DFT results

WC gives MgZnGeSeS3 (space group P1) an enthalpy of formation of -0.8 eV/atom.
PET-OMAD-S (machine-learned potential) gives Ge₄SSe₂Te (space group C2/m, monoclinic) an enthalpy of formation of -0.2 eV/atom.
AM05 gives V₄CuGa (space group Cmmm, orthorhombic) (remark: doubtful: it includes the strain energy of another functional's geometry) an enthalpy of formation of 0.0 eV/atom.
r²SCAN gives Rb₃NaAuICl₂ (space group Pm, monoclinic) an enthalpy of formation of -1.6 eV/atom.